Simulation summary

LaTaP$_2$Br$_2$ in R$\bar{3}$m / r2SCAN meta-GGA / N(E) within ~0.2 eV of E$_F$ 0.189 states/eV per atom
Mn$_2$FeCo in P4/mmm, under uniaxial strain of -1% in the [001] direction / DFT (PBEsol) / avg. transverse strain ε$_T$ 0.377 %
In$_6$N$_5$P in P3m1, (0001) biaxial strain, ε = -1.6% / GFN1-xTB (tight binding) / cell volume per atom 18.4 A^3/atom
ordered Si$_{2.5}$Ge$_{0.5}$N$_4$ in Pm, (001) biaxial strain, ε = -0.75% / DFT (PBE) / harmonic mean of the directional hole effective masses 1.118 m₀ / energy relative to the unstrained structure 1.781 meV atom⁻¹ / average in-plane stress (σ$_{xx}$ + σ$_{yy}$)/2 (tensile > 0) -3.330 GPa
PbTi$_2$ZrO$_6$ in R32 / DFT (PBEsol) / N(E) within ~0.2 eV of E$_F$ 0.505 states/eV per atom / DOS spin polarization near E$_F$ 52.82 % / maximum site-projected spin moment 0.497 μ_B
InAl2P3 in Pmm2, +3% uniaxial strain along [010] / PBE+D3 / theoretical E$_g$^dir 1.422 eV
rhombohedral KNbO3 in R3m, -1% uniaxial strain along [0001] / DFT (PBE) / avg. transverse strain ε$_T$ 0.172 %
BeZn$_3$O$_4$ in I$\bar{4}$2m / DFT (PBE) / theoretical band gap E$_g$ 1.67 eV